Calculated properties

The V(Mo)⁰ defect in W2MoN3 [P1] (36-atom host supercell, chemical potentials taken from the elemental phases) was studied in MACE-MPA-0 (machine-learned potential), where its formation enthalpy equals 0.03 eV. Within AM05, the W(Al)⁰ defect (next to 6 Al and 6 Ti) in Ti3WAl2C2 [P3m1] (32-atom host supercell, chemical potentials taken from the elemental phases) (remark: doubtful: it includes the strain energy of another functional's geometry) is found to have a formation enthalpy of 2.30 eV.